rev-vdW-DF2 run on clean GaN(0001)-2×2 with Ga adatoms, band of the Ga-O stretch of OH bonded to Ga (one mode per cell) at the reacting site after the step H2O(g) → OH* + H* (at an adatom and the nearest rest atom (bare Ga and bare Ga)), 1.0 nm² cell (remark: the product may have lower forms) finished: ω_harm = 599 1/cm
r2SCAN+rVV10 run on bare Ru(0001) slab, reaction [C5H14NSi]* + Ti(NMe2)4 → NMe2* + [C5H14NSi]Ti(NMe2)3* (Ti(NMe2)4 = tetrakis(dimethylamido)titanium) at a full inhibitor layer of (dimethylamino)trimethylsilane (bound by SiMe3(NMe2) → SiC5H14N* + ½ H2; 1.9 per nm²), 1.57 nm² cell (remark: not checked against measurements; from a constrained structure, not a true saddle) finished: E_TS − E(separated reactants) = 1.71 eV, activation barrier from the adsorbed state = 2.40 eV